DFT results

DFT (r2SCAN) run on Zr3O (R-3c) finished: formation energy from the elements = -1.52 eV/atom
r2SCAN+rVV10 run on Ba2Pd12Bi7 (P-3) finished: formation energy from the elements = -0.44 eV/atom
r2SCAN+rVV10 run on Cu2CdSiSe3S (Pmn21) finished: formation energy from the elements = -0.51 eV/atom
r2SCAN+rVV10 run on alpha-tristrontium phosphate (R-3m) finished: formation energy from the elements = -3.23 eV/atom [expt.: formation enthalpy = -985.4 kcal/mol (298 K)]
DFT (r2SCAN) run on BaCa(O2)2 (P-1) finished: formation energy from the elements = -2.07 eV/atom
DFT (r2SCAN) run on SmNiGa4 (Cmcm) finished: formation energy from the elements = -0.58 eV/atom
hybrid DFT (HSE06) run on Na2ZnSe2 (Ibam) finished: formation energy from the elements = -1.06 eV/atom
DFT (r2SCAN) run on AgMnF5 (C2/c) finished: formation energy from the elements = -2.26 eV/atom
DFT (r2SCAN) run on MgPt6Al8 (R-3) finished: formation energy from the elements = -1.05 eV/atom
DFT (r2SCAN) run on spinel manganese thiochromite (Fd-3m) finished: formation energy from the elements = -1.11 eV/atom
DFT (r2SCAN) run on AlGe (P21/c) finished: formation energy from the elements = 0.04 eV/atom
r2SCAN+rVV10 run on Ta3SiS6 (P6_3/mcm), spin-paired calculation finished: formation energy from the elements = -1.05 eV/atom